Calculated properties

Formula	Symmetry	Theory	Result
LaPd4Ag	F-43m	r²SCAN	average Bader charge of La 1.62 e; average Bader charge of Pd -0.39 e; average Bader charge of Ag -0.07 e
WCrMn	Imma	r²SCAN	average Bader charge of W 0.03 e; average Bader charge of Cr 0.15 e; average Bader charge of Mn -0.18 e
Li2CaP2O7	R32	r²SCAN	average Bader charge of Li 0.91 e; average Bader charge of Ca 1.69 e; average Bader charge of P 3.89 e; average Bader charge of O -1.61 e
Rh2PdPt3	P4/mmm	r²SCAN	average Bader charge of Rh 0.22 e; average Bader charge of Pd 0.10 e; average Bader charge of Pt -0.18 e
CuGa5O8	F-43m	r²SCAN	average Bader charge of Cu 0.77 e; average Bader charge of Ga 1.96 e; average Bader charge of O -1.32 e
ordered Hf0.5Ti0.5	Cmcm	r²SCAN	average Bader charge of Hf 0.04 e; average Bader charge of Ti -0.04 e
CaPt2Cu3	P6/mmm	r²SCAN	average Bader charge of Ca 1.43 e; average Bader charge of Pt -0.83 e; average Bader charge of Cu 0.08 e
AgMnF5	P-1	r²SCAN+U	average Bader charge of Ag 1.15 e; average Bader charge of Mn 2.16 e; average Bader charge of F -0.66 e
ZrZnIn	C2/m	r²SCAN	average Bader charge of Zr 1.29 e; average Bader charge of Zn -0.74 e; average Bader charge of In -0.55 e
BaAgAu	P-6m2	r²SCAN	average Bader charge of Ba 1.33 e; average Bader charge of Ag -0.42 e; average Bader charge of Au -0.90 e
Ba2Fe2Ge2N	C2/m	r²SCAN	average Bader charge of Ba 1.28 e; average Bader charge of Fe 0.43 e; average Bader charge of Ge -0.98 e; average Bader charge of N -1.45 e
Sc3CoGa	Fmmm	r²SCAN	average Bader charge of Sc 1.33 e; average Bader charge of Co -2.29 e; average Bader charge of Ga -1.69 e